First-principles data

SnTe [#160] | r²SCAN+rVV10 | magnetic moment 0.00 μ_B/atom
BrOF₈As [#33] | r²SCAN+rVV10 | magnetic moment 0.00 μ_B/atom
Zr₃HfC₂ [#164] | r²SCAN | magnetic moment 0.00 μ_B/atom
Bi₂Ca₃O [#55] | r²SCAN+rVV10 | magnetic moment 0.00 μ_B/atom
calcite-type InBO₃ [#167] | r²SCAN+rVV10 | magnetic moment 0.00 μ_B/atom
SrCd2Cl6 [P-31m] | r²SCAN+rVV10 | magnetic moment 0.00 μ_B/atom
Ga₄Mo [#229] | r²SCAN | magnetic moment 0.00 μ_B/atom
CrTi₄C₄ [#87] | r²SCAN | magnetic moment 0.00 μ_B/atom
Au₃BaGe [#129] | r²SCAN | magnetic moment 0.00 μ_B/atom
Ag2ZnSnS4 [I-42m] | r²SCAN | magnetic moment 0.00 μ_B/atom
PbNiZr [#216] | r²SCAN | magnetic moment 0.00 μ_B/atom
Cu₄Pt₅ [#139] | r²SCAN | magnetic moment 0.00 μ_B/atom
Al₂Zn₂Ti₃ [#65] | PBEsol | magnetic moment 0.00 μ_B/atom
double perovskite Ba2MnWO6 [Fm-3m] | r²SCAN | magnetic moment 0.00 μ_B/atom
zinc-blende AlP [F-43m] | r²SCAN+rVV10 | magnetic moment 0.00 μ_B/atom
GaTa₂N [#194] | r²SCAN | magnetic moment 0.00 μ_B/atom
Y2OSe2 [C2/m] | r²SCAN | magnetic moment 0.00 μ_B/atom
TiWB2 [Amm2] | r²SCAN | magnetic moment 0.00 μ_B/atom
RhMgPr [#62] | r²SCAN+rVV10 (remark: 4f moments left out) | magnetic moment 0.00 μ_B/atom
RbHTeO₃ [#2] | r²SCAN | magnetic moment 0.00 μ_B/atom
Th3Pd2Si4 [C2/m] | r²SCAN | magnetic moment 0.00 μ_B/atom
PuNi3-type Fe₃Th | r²SCAN | magnetic moment 1.63 μ_B/atom [measured: saturation moment per atom 1.03 μB (PuNi3 type, 0 K)]
gamma-Ti₃Na₂Cl₈ | r²SCAN+rVV10 (remark: the magnetic order is undecided) | magnetic moment 0.15 μ_B/atom
VLiF₅ [#15] | r²SCAN+U (remark: the magnetic order is undecided) | magnetic moment 0.14 μ_B/atom